Task: estimate the PBEsol on r2SCAN+rVV10 geometries result for a free-standing (010) film of 2 cation layers cut from monoclinic (P21/c) HfO2 (bare) (remark: not checked against measurements; it may have no barrier to the lower form; only metastable).
Answer: surface energy per unit area (mean of both faces) 2.19 J m-2, E − E(bulk monoclinic P21/c) 1804.6 meV per cation and unsigned vacuum potential jump ΔV_vac between opposite faces 0.01 eV

Q: What does r2SCAN+rVV10//rev-vdW-DF2 give for the IrSi(102) surface (Pnma) (outer planes as cut: Ir/Ir/Si/Ir at depths of 0.0/0.5/1.1/1.4 Å, axes: 5.6 × 3.3 × 6.3 Å) (remark: not checked against measurements)?
A: The surface energy per unit area (at mid-range chemical potentials) is 2.84 J m-2.